PBE predicts that SrCeNiO$_4$ (space group No. 107) has a net moment of 0.14 μB per atom. PBEsol gives NaSnS$_2$ (space group No. 123) a density of 4.143 g/cm³ and a mean distance to the nearest neighbour of 2.653 Å. PBEsol gives HfSnO4 (space group Cmmm) a hole mass (harmonic mean over directions) of 1.652 m_e. revTPSS predicts that a 2D sheet of MoS$_2$ (biaxial in-plane strain ε = +4.5%) has a mean electron mass of 0.38 electron masses. PBE gives L10 NiFe (space group No. 123) (-0.75% axial strain in the [001] direction) (remark: without LO-TO splitting) a top optical phonon of 289 cm⁻¹. PBE predicts that GeZr$_2$O$_6$ (space group No. 21) (remark: without LO-TO splitting) has a top optical phonon of 935 cm⁻¹. PBE predicts that cubic PbHfO$_3$ (remark: doubtful) has a lowest optical phonon at the zone centre (negative if imaginary) of -110.1 cm⁻¹. PBE predicts that BeHg$_2$Mg$_2$Te$_5$ (space group No. 160) (remark: doubtful: the gap is so narrow that the bands may be inverted) has a hole mass (harmonic mean over directions) of 0.094 m_e. GLLB-SC gives Ga$_2$AlN$_3$ (space group No. 36) ((001) plane strained biaxially by -0.8%) a mean electron mass of 0.25 electron masses. PBEsol predicts that Nb$_3$Ag (space group No. 221) has a lowest optical phonon at the zone centre (negative if imaginary) of 142.8 cm⁻¹. PET-MAD-S 1.6 (machine-learned potential) gives 4H-GeC (P63mc symmetry prior to optimization) an energy relative to the R3m structure of 2.40 meV/atom. r2SCAN predicts that NaSr$_2$AsCl$_2$ (space group No. 187) has a volume of 29.7 Å³ per atom.